DFT results

crystal	symmetry	system	method	remark	result
ZrSiO4	I41/amd	Ca migration by the interstitial mechanism, path: the lowest for long-range travel along one line, charge +2	DFT-r2SCAN	not checked against measurements	migration barrier at a hydrostatic volume change of -1.5% 0.057 eV; migration barrier at a hydrostatic volume change of +1.5% 0.079 eV; migration barrier at -2% biaxial strain in the (001) plane 0.077 eV; migration barrier at +2% biaxial strain in the (001) plane 0.056 eV; migration barrier at -1% strain under uniaxial stress along [100] in the most favourable orientation 0.106 eV; migration barrier at +1% strain under uniaxial stress along [100] in the most favourable orientation 0.095 eV
zinc-blende GaP	F-43m	Ti migration by the interstitial mechanism, path: the lowest for long-range travel, charge +1	DFT-r2SCAN	not checked against measurements	migration barrier at a hydrostatic volume change of -1.5% 1.853 eV; migration barrier at a hydrostatic volume change of +1.5% 1.685 eV; migration barrier at -2% biaxial strain in the (001) plane in the most favourable orientation 1.870 eV; migration barrier at +2% biaxial strain in the (001) plane in the most favourable orientation 1.596 eV; migration barrier at -1% strain under uniaxial stress along [110] in the most favourable orientation 1.761 eV; migration barrier at +1% strain under uniaxial stress along [110] in the most favourable orientation 1.705 eV
bixbyite Y₂O₃	-	vacancy-assisted diffusion of substitutional beryllium on yttrium sites, path: the lowest for long-range travel, charge -4	DFT-r2SCAN	the pair may not be bound; a rival form or path lies close; not checked against measurements	migration barrier at a hydrostatic volume change of -1.5% 2.428 eV; migration barrier at a hydrostatic volume change of +1.5% 2.358 eV; migration barrier at -2% biaxial strain in the (001) plane in the most favourable orientation 2.268 eV; migration barrier at +2% biaxial strain in the (001) plane in the most favourable orientation 2.301 eV; migration barrier at -1% strain under uniaxial stress along [110] in the most favourable orientation 2.447 eV; migration barrier at +1% strain under uniaxial stress along [110] in the most favourable orientation 2.419 eV